r²SCAN run on Al_W at the (114)[1-10] symmetric tilt grain boundary in C11b WSi2, substituting on the most open W site, one solute atom per 0.82 nm² (remark: not checked against measurements) finished: energy of the segregated solute minus that of the solute on a substitutional site in bulk WSi2 = -1.27 eV